Computed values

Task: estimate the MACE-MPA-0 (machine-learned potential) result for tetragonal GdScSb [P4/nmm, tetragonal].
Answer: E_form -0.9 eV per atom

Task: estimate the DFT-PBEsol result for orthorhombic Mg3Au2In [Pmc21, orthorhombic].
Answer: E_form -0.4 eV per atom